{"compound": "amorphous HfO2 bearing 6.7 OH groups per square nanometer", "system": "F atom (bonded to C, and to Hf of the surface) of intact adsorbed CH2F2, θ = 0.84 nm⁻²", "method": "HSE06 ΔSCF on r2SCAN+rVV10 geometries", "remark": "not checked against measurements; one small patch, and a learned potential made the glass", "core-level F 1s binding-energy shift (relative to F bonded to C in gaseous CH2F2) [eV]": -1.02}